First-principles data

β-Si3N4(0001) with NH2 and NH coverages of 6.0 and 6.0 nm⁻², band of the N-H stretch of weakly hydrogen-bonded NH bonded to two Si (one mode per cell) at the reacting site before the step N-H* + Hf(NMe2)4 → N-Hf(NMe2)3* + HNMe2, 1.5 nm² cell / r2SCAN+rVV10 (remark: such values missed their lab check in r2SCAN+rVV10) / harmonic wavenumber 3394 cm-1 / harmonic wavenumber with D in place of H 2479 cm-1
gas-phase reaction [Lu(NMe2)3]2 → 2 Lu(NMe2)3 / r2SCAN-D4//PBE0-D3(BJ) (remark: not checked against measurements) / dissociation enthalpy at 298 K 276.0 kJ/mol
F adatom on Cu(111) / rev-vdW-DF2 / zero-point energy change on adsorption 0.04 eV / net Bader charge on the adsorbate -0.69 e / work function change on adsorption (one adsorbate per 0.9 nm²) 0.20 eV / highest harmonic wavenumber of the adsorbate 308 cm-1
a regular In-O bond near the interface of amorphous Al2O3 on amorphous InGaZnO4, 3.3 Å into the amorphous InGaZnO4 from interface 2, total charge 0, reaction: In-O + HF → In-F + H-O / DFT-HSE06 (remark: one path at one site in one model; the start was held apart, and is no minimum; the start is hardly a minimum; the path dips below its start; not checked against measurements) / reaction energy (final less initial state) -0.73 eV
Mg(0001) substrate with a pseudomorphic Hf coating / r2SCAN+rVV10 / biaxial misfit strain (positive if stretched) (against its own hcp (0001)) -0.3 %
6-atom Co cluster on the Al(111) surface, lowest form found, unreacted with the surface / r2SCAN+rVV10 (remark: this method missed its lab check; a larger cell may hold a lower, longer shape; rests on an intact structure that is metastable against reacting with the surface) / binding energy per atom against isolated adatoms (positive if bound) 0.79 eV / energy to detach one atom as an isolated adatom 1.08 eV / binding energy per atom against free atoms (positive if bound) 3.95 eV / energy to split into adsorbed clusters of 4 and 2 atoms 1.39 eV / energy to split into adsorbed clusters of 3 and 3 atoms 1.27 eV
an interstitial O2 molecule in amorphous In-Ga-Zn oxide (In:Ga:Zn = 2:1:3), at a site beside a void where it rests at charge 0 as a triplet O2 molecule, with O bonded to no metal, and O bonded to no metal / HISS (remark: a learned potential made the glass; not checked against measurements, and a related check on crystals missed; one site in one model) / transition level below conduction band (0/-2) 0.86 eV / transition level below conduction band (0/-1) 0.69 eV / transition level below conduction band (-1/-2) 1.04 eV
bond-breaking step that turns adsorbed SiF4 into adsorbed SiF3 plus fluorine adatom on Ni/Si-terminated NiSi(111) / rev-vdW-DF2 / Si-F distance in the transition state (breaking bond) 1.70 Å / magnitude of the transition state's imaginary frequency (rigid slab) 81 cm-1 / net Bader charge on the adsorbate in the transition state -0.40 e / zero-point correction to the forward barrier -0.04 eV
4H-SiC [P63mc], As on C's site, 4H polytype, hexagonal (h) C site, charge +1, no free-carrier scattering, 1e20 defects/cm³, averaged over directions / HSE06 (partly with r2SCAN force constants) + T-matrix and Boltzmann transport (remark: the same calculation in r2SCAN missed its lab check on dopants that give free carriers; the defect's scattering is probably a little low) / reduction of the lattice thermal conductivity at 300 K 59 % / added thermal resistivity at 300 K 3.0 m K/kW
amorphous In-Zn oxide (In:Zn = 1:2), O atom (bonded to 3 In and 1 Zn; 2.97 Å from the defect) at an O vacancy (charge +2; the missing O was bonded to 3 In and 2 Zn; nearest metals Zn at 2.2 Å, In at 2.4 Å, In at 2.4 Å, Zn at 2.4 Å and In at 2.6 Å) / DFT-r2SCAN (remark: not checked against measurements; a learned potential made the glass; without the cell's charged background, about 0.2 eV higher per unit of positive charge; with the core hole its sign may differ) / initial-state O 1s binding-energy shift (relative to its element's mean in the defect-free film) 0.81 eV / initial-state O 1s binding-energy shift (relative to the same atom without the defect) 0.42 eV
amorphous InGaZnO4 (cooled at 3 K/ps), H atom (neighbours Zn at 1.76 Å (which has 4 O), In at 1.98 Å (6 O), Zn at 2.12 Å (4 O); nearest O at 2.52 and 2.56 Å) at interstitial H (charge -1; as H on metal; nearest metals Zn at 1.8 Å, In at 2.0 Å, Zn at 2.1 Å, Ga at 3.1 Å and Ga at 3.4 Å) / DFT-r2SCAN (remark: such values missed their lab check, which had only other elements; a learned potential made the glass; usually not the lowest form at this charge; includes a lasting rearrangement of the glass) / quadrupole coupling C_Q of ²H 0.027 MHz / field-gradient asymmetry η 0.67
reaction TiF4(g) + 8 SiH3Cl(g) → TiSi2(s) + 4 SiCl2(g) + 2 SiF2(g) + 12 H2(g), per TiF4 consumed / ωB97M-V with measured sublimation enthalpies and rev-vdW-DF2's formation energy of the solid (remark: this method missed its lab check) / reaction enthalpy at 298 K 6.00 eV